Relaxed structures from a DFT study of Ru(acac)2(CO)2 adsorbed on Ru(0001) precovered with 12.6 Si per nm²

They can include metastable forms and reference structures, such as a clean host or a free molecule. Learned potentials proposed many of the starting structures, and made any amorphous part.

A slab (C12H14O6Ru101Si20), relaxed in rev-vdW-DF2 with the first 50 atoms held:
153
Lattice="13.5531 0 0 -6.7765 11.7373 0 0 0 30" pbc="T T F"
Ru 0 1.565 6
Ru 2.711 1.565 6
Ru 5.421 1.565 6
Ru 8.132 1.565 6
Ru 10.842 1.565 6
Ru -1.355 3.912 6
Ru 1.355 3.912 6
Ru 4.066 3.912 6
Ru 6.777 3.912 6
Ru 9.487 3.912 6
Ru -2.711 6.26 6
Ru 0 6.26 6
Ru 2.711 6.26 6
Ru 5.421 6.26 6
Ru 8.132 6.26 6
Ru -4.066 8.607 6
Ru -1.355 8.607 6
Ru 1.355 8.607 6
Ru 4.066 8.607 6
Ru 6.776 8.607 6
Ru -5.421 10.955 6
Ru -2.711 10.955 6
Ru 0 10.955 6
Ru 2.711 10.955 6
Ru 5.421 10.955 6
Ru 1.355 0.782 8.138
Ru 4.066 0.782 8.138
Ru 6.777 0.782 8.138
Ru 9.487 0.782 8.138
Ru 12.198 0.782 8.138
Ru 0 3.13 8.138
Ru 2.711 3.13 8.138
Ru 5.421 3.13 8.138
Ru 8.132 3.13 8.138
Ru 10.843 3.13 8.138
Ru -1.355 5.477 8.138
Ru 1.355 5.477 8.138
Ru 4.066 5.477 8.138
Ru 6.777 5.477 8.138
Ru 9.487 5.477 8.138
Ru -2.711 7.825 8.138
Ru 0 7.825 8.138
Ru 2.711 7.825 8.138
Ru 5.421 7.825 8.138
Ru 8.132 7.825 8.138
Ru -4.066 10.172 8.138
Ru -1.355 10.172 8.138
Ru 1.355 10.172 8.138
Ru 4.066 10.172 8.138
Ru 6.777 10.172 8.138
Ru 0.013 1.562 10.232
Ru 2.707 1.577 10.238
Ru 5.442 1.593 10.224
Ru 8.129 1.569 10.249
Ru 10.838 1.567 10.242
Ru 1.353 3.913 10.239
Ru 4.087 3.894 10.238
Ru 9.488 3.91 10.235
Ru 2.718 6.253 10.221
Ru 8.135 6.255 10.219
Ru -4.052 8.606 10.229
Ru -2.707 10.933 10.221
Ru -0.023 10.938 10.231
Ru -1.362 3.92 10.258
Ru 6.761 3.896 10.256
Ru -2.704 6.266 10.266
Ru 0.003 6.263 10.261
Ru 5.424 6.251 10.258
Ru -1.355 8.619 10.262
Ru 1.35 8.625 10.264
Ru 4.088 8.624 10.267
Ru 6.758 8.604 10.255
Ru 2.723 10.944 10.253
Ru 5.397 10.948 10.256
Ru -5.42 10.958 10.253
Ru 4.07 0.824 12.266
Ru 6.769 0.796 12.332
Ru 9.541 0.803 12.349
Ru 8.138 7.82 12.325
Ru -4.091 10.165 12.343
Ru 1.359 0.789 12.415
Ru 12.215 0.784 12.352
Ru 0.026 3.14 12.378
Ru 2.716 3.121 12.364
Ru 8.145 3.072 12.392
Ru 10.816 3.147 12.407
Ru -1.355 5.469 12.423
Ru 1.361 5.477 12.366
Ru 4.095 5.452 12.352
Ru 6.78 5.46 12.36
Ru 9.476 5.478 12.38
Ru -2.779 7.82 12.416
Ru 0.058 7.789 12.443
Ru 2.715 7.804 12.358
Ru 1.358 10.203 12.393
Ru 6.776 10.164 12.372
Ru 5.408 7.812 12.465
Ru -1.409 10.218 12.597
Ru 4.051 10.188 12.706
Ru 5.443 3.115 12.899
Si -1.337 8.466 14.187
Si 3.815 2.048 14.344
Si 8.011 6.27 14.309
Si 0.083 11.086 14.282
Si -2.938 11.249 14.273
Si 10.942 0.246 14.378
Si 7.06 2.012 14.418
Si 9.556 2.314 14.361
Si 1.426 2.582 14.446
Si 0.273 4.656 14.423
Si 5.563 4.996 14.394
Si -3.032 6.404 14.439
Si 3.806 6.715 14.412
Si 1.348 6.96 14.407
Si 7.11 8.584 14.412
Si 2.318 9.329 14.375
Si -5.343 10.68 14.436
Si -0.103 0.758 14.503
Si -2.071 4.224 14.517
Si 4.78 8.886 14.668
O -0.973 9.025 15.76
C -0.402 10.242 15.97
H 5.399 3.512 17.097
H -4.44 8.795 17.225
H 3.783 2.81 17.291
O 5.583 0.898 17.434
O 9.204 0.3 17.465
C 1.379 11.55 17.576
C 4.718 3.044 17.826
H 1.078 6.431 17.825
Ru -0.304 10.8 17.786
O -2.257 10.133 18.039
C 5.329 1.768 18.348
C -4.062 8.643 18.25
C -2.58 8.917 18.268
O 0.444 8.969 18.293
C -1.684 7.858 18.502
C -0.282 7.93 18.504
H 4.504 3.762 18.627
H -4.306 7.623 18.569
C 0.521 6.677 18.744
H -2.121 6.878 18.689
H -4.581 9.37 18.892
H -0.11 5.823 19.019
H 1.264 6.86 19.533
C 5.55 1.643 19.727
O -0.366 11.16 19.876
H 5.267 2.5 20.337
C 6.035 0.513 20.415
C 6.117 0.547 21.921
H 7.146 0.319 22.234
H 5.814 1.514 22.338
H -1.303 11.494 22.334
